DFT (r2SCAN) predicts that bulk diffusion of Al in Ru (remark: this method missed its lab check) has a migration energy of the Al–vacancy pair on Ru sites of 2.12 eV.